Calculated properties

CrP₂O₇ (P2₁), start: HSE06
functional: DFT (HSE06)
HSE06 generalized Kohn–Sham gap underlying the G₀W₀ calculation: 2.09 eV